Simulation summary

Within DFT (PBEsol), ordered Ga0.5Al0.5P0.25As0.75 (space group Cm, monoclinic) is found to have a V/N of 22.1 Å3/atom.
Within DFT (PBEsol), YGaAl2N4 (space group Pmm2, orthorhombic) (+3.6% uniaxial strain along [010]) is found to have a low-frequency dielectric constant of 11.6.
Within DFT (PBEsol), InGa2Sb3 (space group Imm2, orthorhombic) is found to have a V/N of 30.5 Å3/atom.
SrZnCdF6 (space group P312, trigonal) (-1% biaxial strain in the (0001) plane) was studied in mBEEF, where its V/N equals 15.7 Å3/atom.
Within MS2, IrPTe (space group Pmn21) is found to have a calculated Eg (direct) of 1.347 eV.
SrAuCuSi2 (space group I-4m2, tetragonal) (+1.6% uniaxial strain along [001]) was studied in DFT (r2SCAN), where its length of lattice vector a equals 4.261 Å, its lattice constant c equals 10.28 Å, its mass density equals 7.193 g/cm^3, its nearest-neighbor distance averaged over all atoms equals 2.631 Å, its shortest center-to-vertex distance in the Sr coordination polyhedron equals 3.249 Å and its longest Sr bond length in the first coordination shell equals 3.338 Å.
V4MoAl (space group P4/mmm, tetragonal) was studied in DFT (PBEsol), where its B0 equals 189 GPa.
TiMnRhSn (space group F-43m, cubic) (on the lattice of TiMnRhGe) was studied in DFT (PBEsol), where its net spin moment equals 0.00 μ_B/atom.
Y2PdTe (space group R3m, rhombohedral) was studied in DFT (r2SCAN), where its basal-plane ρλ equals 38.32 10⁻¹⁶ Ω m² and its ρ0 × λ (∥ c) equals 53.62 10⁻¹⁶ Ω m².
Within DFT (PBEsol), ordered Sc0.25Ga0.25Al0.5N (space group Cmmm, orthorhombic) (-1% biaxial strain in the (100) plane) is found to have a V/N of 9.2 Å3/atom.
Within LDA (VWN), PbSnSSe (space group R3m, rhombohedral) (remark: doubtful: the gap is so narrow that the bands may be crossed or inverted) is found to have a calculated VBM–CBM gap of 0.13 eV.
Mn2FeAl3 (space group P4/mmm) was studied in SevenNet-0 (machine-learned potential), where its B0 equals 150 GPa.
Within SevenNet-l3i5 (machine-learned potential), VGaF6 (space group R-3, rhombohedral) (+2.25% biaxial strain in the (0001) plane, other dimensions held) is found to have a lowest ω_opt(Γ) (< 0 if imaginary) of -41.60 cm^-1.
ordered Sc3ZnAl0.5In1.5 (space group I4mm, tetragonal) was studied in DFT (r2SCAN), where its mass density equals 5.211 g/cm^3, its nearest-neighbor distance averaged over all atoms equals 2.952 Å, its length of lattice vector a equals 4.780 Å, its lattice constant c equals 21.53 Å, its mean bond length at the Al site for 14-fold coordination equals 3.202 Å and its mean bond length at the In site for 14-fold coordination equals 3.235 Å.
Cu2ZnGeTe4 (space group I-4) (-1% uniaxial strain along [100]) was studied in SevenNet-l3i5 (machine-learned potential), where its strain energy Es equals 0.259 meV/atom and its σ_uniaxial (tensile > 0) equals -0.294 GPa.
Within BEEF-vdW, PbSeS (space group Ima2, orthorhombic) is found to have a formation energy of -0.36 eV atom⁻¹.
ZrTiPbO2 (space group Cmcm) was studied in HSE12s (remark: doubtful: the cell isn't fully relaxed), where its mean density of states in a window of roughly ±0.2 eV centred on EF equals 0.189 states/eV per atom, its spin polarization near the Fermi level equals 32.47 % and its maximum site-projected spin moment equals 0.891 μ_B.
Within DFT (PBEsol), Al5Ga (space group Cmmm, orthorhombic) is found to have a formation energy of 0.01 eV atom⁻¹.
Ra4BiP3H4 (space group R3m, rhombohedral) was studied in rMS-RPBEl, where its calculated VBM–CBM gap equals 0.91 eV.
Within hybrid DFT (HSE06), MnF3 (space group R-3c) (on the lattice of CoF3) is found to have a calculated VBM–CBM gap of 0.00 eV.
TiRh2Ni (space group P4/mmm, tetragonal) was studied in RPA@r²SCAN, where its formation energy equals -0.56 eV atom⁻¹.
Within OFR2, PbAl2SnO6 (space group Amm2, orthorhombic) (remark: doubtful) is found to have a hole eff. mass (directional harmonic avg.) of 1.290 m₀.
Co2Al3 (space group P-3m1) was studied in DFT (PBEsol), where its mean density of states in a window of roughly ±0.2 eV centred on EF equals 0.784 states/eV per atom, its VRH shear modulus G equals 84.94 GPa, its Hill Young's modulus EH equals 214.3 GPa, its stiffness matrix element C11 equals 259.9 GPa, its stiffness matrix element C12 equals 106.5 GPa and its stiffness matrix element C13 equals 76.42 GPa.
Within DFT (PBEsol), NbRu5 (space group P-62m) is found to have an intrinsic resistivity at 300 K of 25.7 μΩ-cm.
V2MoP3 (space group R32, rhombohedral) was studied in DFT (PBEsol), where its formation energy equals -0.87 eV atom⁻¹.
Within DFT (PBEsol), Cu2ZnIn2Se4S (space group Cm, monoclinic) is found to have a length of lattice vector a of 20.94 Å, a b-axis lattice constant of 4.033 Å, a lattice constant c of 5.662 Å, a mass density of 5.557 g/cm^3, a nearest-neighbor distance averaged over all atoms of 2.389 Å and a cell angle beta (conventional cell) of 105.7 °.
Within r²SCAN-L, GaSc2Au (space group Fm-3m, cubic) is found to have a mean density of states in a window of roughly ±0.2 eV centred on EF of 0.730 states/eV per atom.
Within DFT (PBEsol), V4ZnCuC2 (space group P-6m2, hexagonal) (remark: doubtful: the average over energy may be far from the value at the Fermi level itself, and can even change the other way) is found to have a mean density of states in a window of roughly ±0.2 eV centred on EF of 0.712 states/eV per atom.
Within PET-OMat-S (machine-learned potential), ordered ZnTe0.875S0.125 (space group P3m1, trigonal) is found to have a V/N of 28.3 Å3/atom.
Within MS-PBEl, CaAlAsO (space group P63mc) is found to have a calculated Eg (direct) of 2.817 eV.
Ag2SiS3 (space group Cmc21, orthorhombic) was studied in DFT (LDA), where its B0 equals 70 GPa.
Na2CdCl4 (space group Cmmm, orthorhombic) was studied in DFT (PBEsol), where its V/N equals 24.9 Å3/atom.